Calculations on F on N's site next to Fe on Ga's site in wurtzite GaN [P63mc] (charge +1, Cs symmetry, atom: the defect's F, with 3 Ga as neighbours) with r2SCAN yield a single-atom spring constant k_max along the stiffest direction with all other atoms clamped of 6.11 eV/Å², an on-site force constant along the intermediate principal axis (all other atoms fixed) of 5.27 eV/Å² and an on-site IFC (softest axis, other atoms fixed) of 3.64 eV/Å².

With r2SCAN, we obtain for Mg on Hf's site next to N on O's site in HfO2 [Pca21] (charge +2, at a 3-fold site of O, C1 symmetry, atom: the defect's N, with 2 O, 1 Mg and 1 Hf as neighbours) a single-atom spring constant k_max along the stiffest direction with all other atoms clamped of 43.2 eV/Å², an on-site force constant along the intermediate principal axis (all other atoms fixed) of 27.7 eV/Å² and an on-site IFC (softest axis, other atoms fixed) of 7.27 eV/Å².

Calculations on the (Hᵢ + S_C) complex in C [Fd-3m] (charge +1, C3v symmetry, atom: the defect's H, with 1 S as neighbours) with r2SCAN yield a single-atom spring constant k_max along the stiffest direction with all other atoms clamped of 36.3 eV/Å², an on-site force constant along the intermediate principal axis (all other atoms fixed) of 13.9 eV/Å², an on-site IFC (softest axis, other atoms fixed) of 13.6 eV/Å² and a decrease in harmonic zero-point energy on replacing hydrogen with deuterium of 125 meV.

With r2SCAN, we obtain for the (O_C + B_C) complex in 4H-SiC (4H polytype, charge 0, Cs symmetry, atom: the defect's O, with 3 Si as neighbours) a single-atom spring constant k_max along the stiffest direction with all other atoms clamped of 16.3 eV/Å², an on-site force constant along the intermediate principal axis (all other atoms fixed) of 13.0 eV/Å² and an on-site IFC (softest axis, other atoms fixed) of 6.63 eV/Å².